Task: estimate the LAK with a full core hole on r2SCAN geometries result for an O atom (of a hydroxyl; neighbours Ga at 1.89 Å (which has 4 O), Zn at 2.02 Å (4 O); H at 0.973 Å; 0.97 Å from the defect) at interstitial H (charge +1; as a hydroxyl; nearest metals Ga at 2.4 Å, Zn at 2.5 Å, Ga at 2.7 Å, Ga at 3.4 Å and Zn at 3.5 Å) in low-density a-InGaZnO4 (ρ = 5.24 g/cm³) (remark: such values missed their lab check; a learned potential made the glass).
Answer: O K-edge XANES onset shift (same atom, with defect minus without) 1.26 eV and shift of the intensity-weighted mean energy of the O K-edge absorption vs. the same atom with the defect absent 0.48 eV